compound, symmetry, theory, bulk modulus [GPa]
Cu6TaTi2, "P6/mmm, No. 191", EAM (force field), 120
ordered ReSTe0.5Se0.5, "Imm2, No. 44", DFT (PBEsol), 88
PbZnSSe, P63mc, rVV10, 40
Al8NiZr2, "P4/mmm, No. 123", DFT (PBEsol), 113
CsBe4As3, P4/mmm, r2SCAN meta-GGA, 50
GaSnCu2P4, "I-4, No. 82", MACE-MPA-0 (machine-learned potential), 65
Ti3Se2Te4, "P-3m1, No. 164", rVV10, 36
Zn2Cd3MgSe6, "P3m1, No. 156", DFT (PBEsol), 54
Na2GeBr2Cl2, "Cmmm, No. 65", DFT-LDA, 22
CsKIn2Cl6, R3, MACE-MPA-0 (machine-learned potential), 16
LiYPdGe, F-43m, BEEF-vdW, 83
NbVW2, Cmmm, DFT (PBEsol), 254